Compound	Case	Theory	Remark	a-axis Born effective charge averaged over the Al atoms [e]	⟨Z*bb⟩ of Al [e]	Average Born effective charge of Al along the c axis [e]	a-axis Born effective charge averaged over the O atoms [e]	⟨Z*bb⟩ of O [e]	Average Born effective charge of O along the c axis [e]
SrZrO3 in the perovskite structure with 1 Al and 1 F substituting for Zr and O, respectively, per 8 f.u.	lowest-energy configuration found, zero stress, space group P1, pseudocubic axes with a ≤ b ≤ c	PBEsol on r2SCAN+rVV10 geometries	not checked against measurements	3.76	3.80	3.24	-2.74	-2.74	-2.65